{"compound": "zinc-blende ZnSe", "system": "ε_biax = +1% in the (001) plane", "method": "PW91", "theoretical band gap [eV]": 1.03, "measured": "unstrained ZnSe (cubic, F-43m): band gap = 2.67 eV (300 K)"}
{"compound": "BiInGa2O6", "space_group": "P-3m1", "method": "DFT-PBE", "theoretical band gap [eV]": 0.95}
{"compound": "MgCo6P4", "space_group": "P-6m2", "system": "+2% uniaxial strain along [0001], other dimensions held", "method": "LAK", "theoretical band gap [eV]": 0.00}
{"compound": "SrTiO3", "space_group": "Imma", "method": "DFT (r2SCAN)", "theoretical band gap [eV]": 2.30, "measured": "SrTiO3 (cubic perovskite, Pm-3m): band gap = 3.2 eV"}